{"compound": "clean (100)-oriented TiN surface", "system": "reaction Mo(CO)6 → Mo(CO)5* + CO* at a full inhibitor layer of butanal (bound by butanal → C4H7O* + ½ H2; 5.6 per nm²), less one molecule per cell,, 1.78 nm² surface unit cell, gas-phase pressure of 10 Pa", "method": "transition-state theory on r²SCAN+rVV10", "remark": "not checked against measurements; other bonds change too; the inhibitors move aside, over an unknown barrier; with estimated vibrations", "log10 of the prefactor of the reaction from the adsorbed state in s⁻¹ (250 °C)": 10.6, "log10 of the rate constant of the reaction from the adsorbed state in s⁻¹ (250 °C)": -6.0}
{"compound": "amorphous HfO2 with 6.7 OH per nm²", "system": "reaction InCp → In* + C5H5* (InCp = (cyclopentadienyl)indium), 1.19 nm² cell, gas at 10 Pa", "method": "transition-state theory on r²SCAN+rVV10", "remark": "this method missed its lab check on sticking probabilities; one patch of a glass that a learned potential made; with estimated vibrations", "log10 of the prefactor of the reaction from the adsorbed state in s⁻¹ (250 °C)": 11.9, "log10 of the rate constant of the reaction from the adsorbed state in s⁻¹ (250 °C)": 6.3}
{"compound": "bare Ru(0001)", "system": "reaction HfCp2Me2 → Hf(C5H5)Me2* + C5H5* (HfCp2Me2 = bis(cyclopentadienyl)dimethylhafnium) at a full inhibitor layer of acetic acid (bound by AcOH → C2H3O2* + ½ H2; 7.6 per nm²), 1.57 nm² cell, gas at 10 Pa", "method": "transition-state theory on r²SCAN+rVV10", "remark": "not checked against measurements; a structure isn't fully relaxed; a surface atom is drawn up, over an unknown barrier; from a constrained structure, not a true saddle; the inhibitors move aside, over an unknown barrier; the top may be a constrained point on the way into the layer; with estimated vibrations", "log10 of the prefactor of the reaction from the adsorbed state in s⁻¹ (250 °C)": 10.6, "log10 of the rate constant of the reaction from the adsorbed state in s⁻¹ (250 °C)": -55.0}
{"compound": "OH-terminated amorphous SiO₂ (4.1 OH nm⁻²)", "system": "reaction [C7H5O2]* + HfCl4 → Cl* + [C7H5O2]HfCl3 at a full inhibitor layer of benzoic acid (bound by PhCOOH + OH* → C7H5O2* + H2O; 3.4 per nm²), less one molecule per cell,, 1.45 nm² surface unit cell, gas-phase pressure of 10 Pa", "method": "transition-state theory on r²SCAN+rVV10", "remark": "not checked against measurements; a higher saddle may lie on the way; from a constrained structure, not a true saddle; one patch of a glass that a learned potential made; the slab has a lower form; with estimated vibrations", "log10 of the prefactor of the reaction from the adsorbed state in s⁻¹ (250 °C)": 13.1}